Calculated properties

the gas-phase dissociative electron attachment e⁻ + ZrF2(OH) → ZrF(OH)⁻ + F by PBE0-D3(BJ)//ωB97X-D3(BJ) (remark: not checked against measurements) => thermochemical threshold energy at 0 K 6.12 eV
an O vacancy in amorphous In-Ga-Zn oxide (In:Ga:Zn = 2:1:2), 161-atom sample no. 1, Fermi level at the conduction band minimum, against ½O2 by HISS (remark: a learned potential made the glass; not checked against measurements; corrected for the glass's own relaxation) => lowest formation energy plus long-range migration barrier (charge +2) 3.98 eV
monoclinic HfO2 [P21/c], Na on Hf's site, net spin 2 μB at charge +1 and 1 μB at charge 0 by r²SCAN (remark: the same atoms are lower as another defect; one charge would lose its carrier to a band; such values missed their lab check) => effective phonon energy (charge +1, along the +1/0 configuration coordinate) 19 meV, relaxation energy (charge 0, from the geometry of charge +1) 1.07 eV, Huang Rhys factor (charge 0, from the geometry of charge +1) 39, effective phonon energy (charge 0, along the +1/0 configuration coordinate) 22 meV, emission width at 0 K (electron capture at charge +1) 0.44 eV
(0001) surface of β-Si3N4 bearing 6.0 chlorine atoms and 6.0 NH groups per square nanometer, (dimethylamino)trimethylsilane adsorbed, 1.50 nm² surface unit cell by r2SCAN+rVV10 (remark: not checked against measurements) => molecular adsorption energy (negative if bound) -0.41 eV
bare TiN(100), reaction [C4H9S]* + ZrCl4 → Cl* + [C4H9S]ZrCl3* at a full inhibitor layer of butanethiol (bound by BuSH → C4H9S* + ½ H2; 5.6 per nm²), less one molecule per cell,, 1.78 nm² cell, gas at 10 Pa by transition-state theory on rev-vdW-DF2//r2SCAN+rVV10 (remark: not checked against measurements; from a constrained structure, not a true saddle; its electronic state is in doubt; the reference layer relaxed to a lower form; with estimated vibrations) => Arrhenius activation energy of the reaction from the adsorbed state (250 °C) 1.21 eV, log10 of the rate constant of the reaction from the adsorbed state in s⁻¹ (250 °C) -0.5
amorphous InGaZnO4 with a low mass density of 5.24 g cm⁻³, Zn atom (with a share of the trapped electrons; neighbours O at 1.95, 1.97 and 1.99 Å; nearest metal Ga at 2.44 Å; 1.52 Å from the defect) at an O vacancy (charge 0; the missing O was bonded to 2 Ga and 1 Zn; nearest metals Zn at 1.5 Å, Ga at 1.5 Å, Ga at 2.6 Å, In at 3.3 Å and In at 3.8 Å) by r²SCAN (remark: not checked against measurements; a learned potential made the glass; includes a lasting rearrangement of the glass; with the core hole its sign may differ) => initial-state Zn 1s binding-energy shift (relative to its element's mean in the defect-free film) 0.15 eV, initial-state Zn 1s binding-energy shift (relative to the same atom without the defect) 0.33 eV
the reaction CH3NH2* → CH3* + NH2* on Si-terminated MnP-type RhSi(011) (axes b < a < c) by r2SCAN+rVV10//rev-vdW-DF2 (remark: not checked against measurements) => reaction energy (each species adsorbed separately) -0.76 eV
H⁺ fragment ion production via e⁻ + CH2Cl2 → CHCl2 + H⁺ + 2e⁻ in the gas phase by CCSD(T)//ωB97X-D3(BJ) => thermochemical threshold energy at 0 K 17.67 eV
L10 PdZn, geometry optimized at the r²SCAN level by r2SCAN + SOC => mean Fermi velocity 12.2 ×10⁵ m/s
Al cluster with 5 atoms on Ru(0001), best structure from the search, no reaction with the substrate by RPBE (remark: the same calculation in r2SCAN+rVV10 missed its lab check; a larger cell may hold a lower, longer shape) => energy to detach one atom as an isolated adatom 0.38 eV
bare Cu(111), O atom (bonded to Mo) of intact adsorbed MoOCl4, coverage 1.14 per nm² by r2SCAN ΔSCF on r2SCAN+rVV10 geometries (remark: not checked against measurements; at best metastable, as a reacted form is lower; a charge-transfer final state, so the main line may lie higher) => core-level O 1s binding-energy shift (relative to O bonded to Mo in gaseous MoOCl4, after adding the adsorbate-free surface's work function) -3.37 eV, final-state (screening) part of the O 1s shift (relative to O bonded to Mo in gaseous MoOCl4, after adding the adsorbate-free surface's work function) -2.26 eV
gas-phase reaction PdCp(allyl) + NH3 → Pd(allyl)(NH2) + CpH by transition-state theory on ωB97M(2)//PBE0-D3(BJ) (remark: not checked against measurements; the saddle lies below the separated products; the barrier from the reactants' complex may be much higher) => log10 of the rate per molecule in s⁻¹ under 100 Pa of the co-reactant (200 °C) -8.5, log10 of the rate per molecule in s⁻¹ under 100 Pa of the co-reactant (300 °C) -6.6, log10 of the rate per molecule in s⁻¹ under 100 Pa of the co-reactant (400 °C) -5.2
the gas-phase insertion Ti(CH3)Cl3 + SiH2 → Ti(SiH2CH3)Cl3 by ωB97M-V//ωB97X-D3(BJ) (remark: this method missed its lab check on transition metals' reaction enthalpies) => reaction enthalpy at 298 K -225.2 kJ/mol, Gibbs energy of reaction at 100 °C and 1 bar -169.1 kJ/mol, Gibbs energy of reaction at 200 °C and 1 bar -152.8 kJ/mol, Gibbs energy of reaction at 300 °C and 1 bar -136.4 kJ/mol, Gibbs energy of reaction at 400 °C and 1 bar -119.9 kJ/mol
a-SiO2 slab with 4.1 surface OH per nm², reaction O-H* + HfCpCl3 → O-Hf(C5H5)Cl2* + HCl (HfCpCl3 = trichloro(cyclopentadienyl)hafnium), 1.45 nm² slab cell, gas phase at 10 Pa by transition-state theory on rev-vdW-DF2//r2SCAN+rVV10 (remark: not checked against measurements; one patch of a glass that a learned potential made; the slab has a lower form) => Arrhenius activation energy of desorption of the gaseous product (250 °C) 0.22 eV, log10 of the rate constant of desorption of the gaseous product in s⁻¹ (250 °C) 12.3
isolated system of one neutral manganese atom and one neutral hafnium atom, spin-polarized (unrestricted), lowest state found by scalar-relativistic r2SCAN => net number of unpaired spins (0.7 Å apart) 1, net number of unpaired spins (0.8 Å apart) 1, net number of unpaired spins (0.9 Å apart) 1, net number of unpaired spins (1 Å apart) 1, net number of unpaired spins (1.1 Å apart) 1, net number of unpaired spins (1.2 Å apart) 1
isolated system of one neutral zinc atom and one neutral silver atom, lowest-energy state found, with respect to the isolated atoms by scalar-relativistic Hartree-Fock (remark: not checked against measurements) => interaction energy (1.3 Å apart) 42.29 eV, interaction energy (1.4 Å apart) 27.13 eV, interaction energy (1.5 Å apart) 17.52 eV, interaction energy (1.6 Å apart) 11.36 eV, interaction energy (1.8 Å apart) 4.795 eV, interaction energy (2 Å apart) 1.985 eV